Computed values

bare (0001)-oriented Ru, band of the symmetric C-H stretch of CH3 bonded to Si (one mode per cell) at the reacting site after the step SiMe3* → SiMe2* + Me* (earlier: SiMe3(NMe2) dissociates at its bond to NMe2), 1.0 nm² cell | PBEsol (remark: the product may have lower forms) | average interatomic distance in the bonds that stretch: 1.104 Å
hexagonal lanthanum sesquioxide, complex formed by N incorporated on the O sublattice and N incorporated on the O sublattice, charge +1, spin 1/2, on the O site with 6 La at a mean 2.73 Å and the O site with 4 La at a mean 2.39 Å, about Cs symmetry, nucleus: La with 2 N at 2.34 to 2.70 Å and 5 O at 2.35 to 3.01 Å, 2.7 Å from the atom with the most spin, mean of 2 alike | HSE06 (remark: this charge is never the stable one) | site spin magnetisation (Voronoi-cell integration): 0.007 electrons | p contribution to the site's PAW-sphere spin magnetisation: 0.001 electrons | Nd↑ − Nd↓ in the atom's PAW sphere: 0.002 electrons | f-orbital spin population in the atom's PAW sphere: 0.002 electrons
amorphous InGaZnO4 (cooled at 3 K/ps), Ga atom (with a share of the trapped electrons; neighbours O at 1.93, 2.03, 2.03 and 2.07 Å; nearest metal Ga at 2.60 Å; 1.21 Å from the defect) at an O vacancy with one H 3.7 Å away (charge -1; as H on metal; the missing O was bonded to 1 In, 1 Ga and 2 Zn; the metals nearest to the vacant site are Ga at 1.2 Å, Ga at 1.7 Å, Ga at 2.8 Å, Zn at 3.0 Å and In at 3.3 Å) | r2SCAN (remark: such values missed their lab check; a learned potential made the glass; it may ionize in a larger cell; metals trap two of the electrons, and in HSE06 such forms are almost never as stable as charge +1; the sign means little, as η is near 1) | ⁷¹Ga quadrupole coupling C_Q (eQV_zz/h): -12.4 MHz | EFG tensor asymmetry: 0.93
ionizing electron–Cu(O₂CH)₂ collision in the gas phase that yields the Cu(O₂CH) cation, a neutral O₂CH fragment and 2 free electrons | CCSD(T)//ωB97X-D3(BJ) (remark: not checked against measurements) | thermodynamic threshold (T = 0 K): 12.90 eV
Si(111)-2×2 with adatoms plus rest atoms, clean, O atom (in C2H4O2; bonded to C, and to Si of the surface) of reacted acetic acid (inserted into a surface Si-Si bond), coverage 0.65 per nm² | r²SCAN+rVV10 (remark: the real surface's full reconstruction is left out; other products may be lower) | interatomic distance between bonded O and C atoms: 1.46 Å | length of the O-Si bond to the substrate: 1.62 Å | z − z(top heavy atom of the adsorbate-free surface): 1.0 Å
rock-salt CaO with 8 Zn for Ca in 16 formula units, one quasi-random cell, stress-free, space group P1, pseudocubic axes a ≤ b ≤ c, single domain at 0 K and fixed strain | LDA (remark: not checked against measurements) | b-axis large-signal dielectric constant κ for a ±1 MV/cm field swing: 21.6 | field-induced polarization at 1 MV/cm along the b axis, for the stiffer field polarity: 1.77 μC cm⁻² | Wst (1 MV/cm, E ∥ b, stiffer sense): 0.88 J/cm³ | induced polarisation along the b axis at 1 MV/cm (softer polarity): 1.89 μC cm⁻² | energy storage density at 1 MV/cm along b, in the softer direction: 0.96 J/cm³
α-quartz SiO2(0001) with 9.7 F per nm², after replacing 4.2 O per nm² by 2 F each, 1.44 nm² cell | RPBE//r²SCAN+rVV10 | ΔV_vac relative to the unmodified surface, referenced to the bulk-like potential in the slab interior: 0.03 eV
further O atom added to Ir(211) with an existing O coverage of 5.5 atoms nm⁻², 1.82 nm² cell | r²SCAN+rVV10//rev-vdW-DF2 (remark: the same calculation in rev-vdW-DF2 missed its lab check on clean surfaces; the search may have missed a lower arrangement of the layer) | formation energy w.r.t. H₂O(g) + H₂(g): 0.87 eV
non-crystalline In-Zn oxide of metal composition In:Zn = 1:3, O atom (bonded to 1 In and 3 Zn; 2.90 Å from the defect) at interstitial H (charge +1; as a hydroxyl; nearest metals Zn at 2.4 Å, Zn at 2.5 Å, Zn at 2.7 Å, In at 2.8 Å and Zn at 3.0 Å) | r2SCAN (remark: not checked against measurements; a learned potential made the glass; without the cell's charged background, about 0.2 eV higher per unit of positive charge; with the core hole its sign may differ) | O 1s binding energy shift in the initial-state approximation, relative to the O mean in the pristine film: -0.21 eV | change in the atom's initial-state O 1s binding energy on introducing the defect: 0.18 eV
Al substituting for Si at the coincidence interface of Si-terminated CoSi2(111) with bcc Ta(110), substituting on the most open Si site, one solute atom per 1.22 nm², matched at 5:8 surface cells, rotated by 24.7°, Ta strained by 0.5% and -1.5% | r2SCAN (remark: not checked against measurements; an idealized interface, with no sites tried inside the Ta) | energy of the segregated solute minus that of the solute on a substitutional site in bulk CoSi₂: 0.39 eV
a-In–Ga–Zn–O with cation ratio In:Ga:Zn = 5:1:3, Ga atom (bonded to 4 O; 3.16 Å from the defect) at an O vacancy (charge 0; the missing O was bonded to 2 In, 1 Ga and 1 Zn; nearest metals In at 1.7 Å, In at 1.9 Å, Zn at 2.6 Å, Ga at 3.2 Å and Ga at 3.3 Å) | HSE06 on r²SCAN geometries (remark: such values missed their lab check; a learned potential made the glass) | ⁷¹Ga quadrupole coupling C_Q (eQV_zz/h): 15.6 MHz
abstraction reaction RhF₆ + GeH₃ → RhF₅ + GeH₃F in the gas phase | PBE0-D3(BJ)//ωB97X-D3(BJ) (remark: the same calculation in ωB97M-V missed its lab check on transition metals' reaction enthalpies) | enthalpy of reaction at 298 K: -332.5 kJ/mol
H2 adsorbed on hydroxylated bixbyite Y2O3(111), with 3.1 bridging OH per nm², coverage 0.52 per nm², intact | HSE06-D3//r²SCAN+rVV10 (remark: not checked against measurements) | E_slab+ads − E_slab − E_ads,free: -0.15 eV
TaC/o-HfO₂/TaC stack in short circuit ((001)-oriented Pca2_1 film, Ta-terminated (111) electrodes), 8 cation planes thick, rock-salt TaC strained to fit the film, abrupt single-domain model, polarization counted from cubic fluorite | LDA on r²SCAN+rVV10 geometries (remark: the same calculation in r2SCAN+rVV10 missed its lab check; includes any change in the interface's bonding) | Φn(P away from electrode) − Φn(P toward electrode): -0.78 eV
hydroxylated monoclinic HfO2(-111), with 2.3 terminal OH and 2.3 bridging OH per nm², then modified (OH replaced by Cl: 3.1 per nm²), recoil ejection of Hf from the surface, kick along the outward normal to the Hf atom, which has 5 Hf-O and 2 Hf-Cl bonds to the surface and lies 1.83 Å below the highest atom, 1.31 nm² cell at 0 K | r²SCAN molecular dynamics (remark: not checked against measurements) | est. post-escape outward K.E. of HfCl₂O (recoil energy 20.13 eV): 0.64 eV | est. post-escape outward K.E. of HfCl₂O (recoil energy 22.06 eV): 3.50 eV | est. post-escape outward K.E. of HfCl₂O (recoil energy 34.59 eV): 13.16 eV
slab of Ge(111) whose top-layer atoms are each capped with one H, etch step (*Ge)GeH2Cl → *GeCl + GeH2(g) (GeH2 leaving), 1.25 nm² cell | RPBE//r²SCAN+rVV10 (remark: r2SCAN+rVV10 missed its lab check on desorption) | rxn energy (to sep. products): 1.64 eV
rutile tin(IV) oxide [P4₂/mnm], complex formed by In incorporated on the Sn sublattice and N incorporated on the O sublattice, charge +3, C1 symmetry, atom: the defect's N, with 2 O and 1 In as neighbours | r2SCAN | ωE (stiffest axis, all other atoms clamped): 847 cm-1 | second-highest vibrational wavenumber from the single-atom partial Hessian (all other atoms frozen): 696 cm-1 | Einstein wavenumber along the softest principal axis (all other atoms fixed): 357 cm-1
homogeneous gas reaction in which RuHCl₃ and SiH₄ swap ligands to yield RuH₂Cl₂ and SiH₃Cl | ωB97M-V//ωB97X-D3(BJ) (remark: spin-contaminated) | singlet-path transmission coefficient κ (Eckart tunneling, highest TS, 100 °C): 1 | singlet-path transmission coefficient κ (Eckart tunneling, highest TS, 200 °C): 1 | singlet-path transmission coefficient κ (Eckart tunneling, highest TS, 300 °C): 1 | singlet-path transmission coefficient κ (Eckart tunneling, highest TS, 400 °C): 1
WSe2, recoiling W atom, 2H polytype, bonded to 6 Se, 150-atom cell at 0 K, at r2SCAN+rVV10's lattice, kicked about 3° off the line of one of its bonds, towards that neighbour, 3° from pointing at a bonded neighbour, 131° from the c axis, on a line that passes 0.1 Å from the Se atom 2.5 Å ahead, one trajectory after a recoil of 17.2 eV | RPBE on r²SCAN geometries (remark: not checked against measurements) | total formation energy of the relaxed residual defects: 6.55 eV
gas-phase dissociation AlMe(NiPr2) → Al(NiPr2) + CH3 | CCSD(T)//ωB97X-D3(BJ) (remark: not checked against measurements) | 0 K bond dissociation energy: 1.62 eV
Cl dopant at the O site of amorphous In-Zn-O with cation ratio In:Zn = 1:1, at an O site originally bonded to Zn at 1.93 Å, In at 2.11 Å, In at 2.13 Å, In at 2.62 Å | HSE06 (relaxed in HSE06) (remark: a learned potential made the glass; not checked against measurements; one site in one model; includes a lasting rearrangement of the glass) | Fermi level, counted upwards from the conduction band minimum, at which the ion takes two electrons and parts into a neutral O vacancy and a distant ion (charge +1): 0.92 eV
GaS/CuGaP₂Se₆ heterostructure (monolayer on polar monolayer), √3×√3 on 1×1 cells, rotated by 30°, the polar layer strained to fit, the polar layer's dipole towards GaS, which lies on its side with the Cu | HSE06-D3(BJ) on r²SCAN+rVV10 geometries (remark: not checked against measurements) | electric potential of the vacuum above relative to the vacuum below: 0.313 V
Sc,W-codoped polar orthorhombic Hf₀.₅Zr₀.₅O₂ (Pca2₁) with 12.5% Sc and 6.25% W on the cation sites, stress-free, one quasi-random Hf13Zr13Sc4W2O64 cell, single domain, axis 1 the long one and 3 along the polarization as counted from fluorite | HSE06 (remark: not checked against measurements) | C44: 86 GPa | C55: 68 GPa | C66: 110 GPa
additional Ni atom dissolved in a-SiC:H (42% H), charge +2, mean over cells' lowest sites | r2SCAN (remark: this method missed its lab check; the glass is a bond-switching model) | shortest interatomic distance from Ni: 1.56 Å